Compound & Space group & Case & Theory & Remark & Result \\
\hline
cubic Zr$_4$BN$_3$ & Pm$\bar{3}$m, cubic & - & MACE-MPA-0 (machine-learned potential) & - & atomic volume 12.7 Å³/atom \\
tetragonal RuNiIr & I4mm, tetragonal & - & TM & - & DOS within ~0.2 eV of E$_F$ 1.278 states/eV per atom; average electron speed at the Fermi level 3.677 10⁵ m/s \\
cubic PtGaGe & F$\bar{4}$3m, cubic & - & r²SCAN & doubtful & DOS within ~0.4 eV of E$_F$ 0.336 states/eV per atom \\
trigonal Ga$_5$AlP$_4$As$_2$ & P3m1, trigonal & +1% uniaxial strain along [11-20] & WC & - & atomic volume 21.7 Å³/atom \\
monoclinic Cu$_4$Ag & C2/m, monoclinic & - & AM05 & - & DOS within ~0.4 eV of E$_F$ 0.299 states/eV per atom \\
tetragonal Hg$_5$S$_4$Se & I4/mmm, tetragonal & - & HISS & - & DOS within ~0.2 eV of E$_F$ 0.212 states/eV per atom \\
monoclinic Na$_2$CoSnO$_4$ & P2/m, monoclinic & - & HSE & - & mean bond length at the Na site for 6-fold coordination 2.407 Å \\
tetragonal MnZnSi & P4/nmm, tetragonal & - & GGA-PBEsol & not the ground state & magnetic moment per atom 0.55 μB per atom \\
trigonal Al$_8$P$_4$As$_3$Sb & P3m1, trigonal & - & r²SCAN & - & length of lattice vector a 3.976 Å; c lattice constant 26.20 Å; density ρ 3.177 g/cc; mean nearest-neighbour (NN) spacing 2.414 Å; minimum distance from Sb to its nearest neighbors 2.555 Å; longest Sb–neighbour distance in the first coordination sphere 2.653 Å \\
tetragonal HfRuIrSi$_2$ & I$\bar{4}$m2, tetragonal & - & LDA & without LO-TO splitting & maximum zone-center phonon frequency (no LO-TO splitting) 580 cm^-1 \\
rhombohedral Cd$_5$ZnSSe$_5$ & R3, rhombohedral & +1% biaxial strain in the (0001) plane & r2SCAN+rVV10 & - & energy relative to the unstrained structure 1.513 meV atom⁻¹; mean in-plane stress σ$_∥$ (positive = tensile) 0.899 GPa \\
AuAs3O8 & C2/m & - & r²SCAN & - & theoretical energy gap 1.05 eV \\